Au3Zn7 in C2/m, monoclinic | r2SCAN | formation enthalpy -0.15 eV atom⁻¹
VCrFe6 in Pm-3 | r2SCAN + SOC | m_orb(V) for M ∥ a -0.029 μ_B | m_orb(Cr) for M ∥ a -0.026 μ_B | m_orb(Fe) for M ∥ a 0.041 μ_B
Ta3Cr8In in P3m1, trigonal | r2SCAN | Ta 5d PDOS at E_F (states/eV/Ta atom) 0.30 | Cr 3d PDOS at E_F (states/eV/Cr atom) 0.64 | In 5s PDOS at E_F (states/eV/In atom) 0.018 | In 5p PDOS at E_F (states/eV/In atom) 0.064
PmAsO4 in I41/amd, tetragonal | r2SCAN | formation enthalpy -2.59 eV atom⁻¹
Mg2Pd6Te in P-62m, hexagonal | r2SCAN | average Bader charge of Mg 1.59 e | average Bader charge of Pd -0.58 e | average Bader charge of Te 0.30 e
K2Au(IO3)5 in Cmc21, orthorhombic | r2SCAN | average volume per atom 17.0 Å3/atom
rhenium heptafluoride in P-1, triclinic | r2SCAN+rVV10 | effective electron mass along a direction 3° from [010] 5.3 mₑ | electron effective mass at 22° from [11−1] 15 mₑ | electron effective mass at 18° from [101] 26 mₑ
SrMgSn3 in I-4m2, tetragonal | r2SCAN | ε_1 at 633 nm 2.8 | dielectric loss factor ε″ at 633 nm wavelength 25
Hf3Ge2 in P4/mbm | r2SCAN | maximum ρλ over the transport axes 18.4 ×10⁻¹⁶ Ω m²
Ti4Au2Zn5 in P2/m, monoclinic | r2SCAN | closest Zn–Zn contact distance 2.54 angstrom | nearest-neighbour Au–Zn distance 2.60 angstrom | nearest-neighbour Ti–Au distance 2.77 angstrom | nearest-neighbour Ti–Zn distance 2.82 angstrom
EuAg2SnS4 in I222, orthorhombic | r2SCAN | average volume per atom 23.6 Å3/atom
KMgCrBr6 in P-31c, trigonal | r2SCAN+U+rVV10 shifted to the HSE06 gap | energy at which direct absorption first reaches 1 per micrometre 3.31 eV | theoretical energy difference ΔE (absorption onset minus band gap) 0.03 eV | energy at which direct absorption first reaches 10 per micrometre 3.43 eV | direct-transition absorption coefficient α(589 nm) 0.00 per μm | theoretical maximum power conversion efficiency of a 0.5 μm thick solar cell from direct absorption 2.2 %
Ag3InCl8 in C2/m | r2SCAN+rVV10 | magnetic moment 0.06 Bohr magnetons per atom
CsK2Tl3F6 in C2/m, monoclinic | r2SCAN | electric field gradient V_zz at Cs -9.75 ×10²¹ V/m² | cesium electric field gradient (EFG) asymmetry parameter 0.85 | magnitude of C_Q(Cs) 0.809 MHz | highest NQR transition frequency for Cs 0.160 MHz | electric field gradient V_zz at K -1.57 ×10²¹ V/m² | potassium electric field gradient (EFG) asymmetry parameter 0.38
Hf2Cr3Si in R-3m, rhombohedral | r2SCAN | electric field gradient V_zz at Hf -10.1 ×10²¹ V/m² | hafnium electric field gradient (EFG) asymmetry parameter 0.05 | magnitude of C_Q(Hf) 821 MHz | highest NQR transition frequency for Hf 176 MHz | electric field gradient V_zz at Cr 4.86 ×10²¹ V/m² | chromium electric field gradient (EFG) asymmetry parameter 0.52
NbWMo4 in C2/m, monoclinic | r2SCAN | number of 4d electrons per niobium atom in filled states 4.1 | Nb 4d-band center vs. E_F (occupied states) -2.57 eV | number of 5d electrons per tungsten atom in filled states 4.8 | W 5d-band center vs. E_F (occupied states) -2.89 eV | number of 4d electrons per molybdenum atom in filled states 5.2 | Mo 4d-band center vs. E_F (occupied states) -2.74 eV